First-principles data

Crystal; Functional; Remark; Result
amorphous germanium-antimony-tellurium-selenium (39 at.% Ge, 19 at.% Sb, 22 at.% Te and 20 at.% Se); r2SCAN+rVV10; a learned potential made the glass; "harmonic heat capacity (500 K) 0.258 J/(g K); harmonic heat capacity (600 K) 0.259 J/(g K)"
a-Hf18.9Sr11.1Zr7O63; r2SCAN+rVV10; a learned potential made the glass; "electronic dielectric constant 3.92; static dielectric constant 16.9"